Within v2-sregTM, neutral carbon on the phosphorus site in AlC₂Nb₄P (No. 187) (supercell of 32 atoms) is found to have a N(E) within ~0.4 eV of EF of 0.387 states/eV per atom.

Within r²SCAN+rVV10, a neutral B interstitial in Ta3Cr (P4/mmm) (32-atom cell) is found to have a N(E) within ~0.4 eV of EF of 0.999 states/eV per atom.

Within v2-sregTM, L10 IrNb is found to have a N(E) within ~0.4 eV of EF of 0.826 states/eV per atom.

Chlorine at the nitrogen position (site 2 of 2) in beta-tantalum heminitride (substitution level 1/9) was studied in rev-vdW-DF2, where its N(E) within ~0.4 eV of EF equals 0.470 states/eV per atom.